DFT results

Na5 O6 Re1 [C2/m] by r²SCAN → 11 component of the elastic stiffness tensor in Voigt notation 130 GPa, 12 component of the elastic stiffness tensor in Voigt notation 36.4 GPa, 13 component of the elastic stiffness tensor in Voigt notation 30.0 GPa, 22 component of the elastic stiffness tensor in Voigt notation 140 GPa, 23 component of the elastic stiffness tensor in Voigt notation 20.3 GPa, 33 component of the elastic stiffness tensor in Voigt notation 143 GPa